Calculated properties

crystal	symmetry	system	functional	remark	result
zinc-blende GaAs	-	complex of substitutional selenium on the arsenic site and a vacant gallium site (SeAs–VGa), charge -2, atom: Se with 3 Ga at 2.48 Å, part of the defect	HSE06 ΔSCF on r²SCAN geometries	such values missed their lab check, which had only other elements; one k-point can split like atoms by about 0.3 eV	core-level Se 3d binding-energy shift (relative to Se on As's site at charge +1) -1.22 eV
zinc-blende ZnSe	F-43m	vacancy of Se next to a vacancy of Zn, charge 0, atom: Se with 3 Zn at 2.38 to 2.40 Å, 2.3 Å from the defect	PBEsol ΔSCF on r²SCAN geometries	such values missed their lab check, which had only other elements	core-level Se 3d binding-energy shift (relative to the perfect crystal) -0.69 eV
a-HfO2 on monolayer WSe2	-	Se atom (bonded to 3 W at 2.49 to 2.52 Å; 3.0 Å from the defect's centre; 1.7 Å into the monolayer WSe2 from the interface) at an O dangling bond (backed by two Hf) with Cl in place of the O (charge 0; 0.9 Å into the amorphous HfO2 from the interface) in a stack	PBEsol ΔSCF on HSE06+D3(BJ) geometries	atoms' shifts narrowly missed their lab check; one small model of the interface	core-level Se 3d binding-energy shift (relative to the same atom without the defect) -0.17 eV; initial-state part of the Se 3d shift (relative to the same atom without the defect) -0.17 eV; final-state (screening) part of the Se 3d shift (relative to the same atom without the defect) 0.00 eV
2H-WSe2	-	complex of substitutional chlorine on the selenium site and substitutional rhenium on the tungsten site (ClSe–ReW), 2H polytype, at the measured lattice, charge 0, atom: Se with 1 Re at 2.44 Å and 2 W at 2.52 Å, 2.4 Å from the defect	r²SCAN ΔSCF	such values missed their lab check, which had only other elements	core-level Se 3d binding-energy shift (relative to the perfect crystal) 0.14 eV; initial-state part of the Se 3d shift (relative to the perfect crystal) 0.13 eV; final-state (screening) part of the Se 3d shift (relative to the perfect crystal) 0.01 eV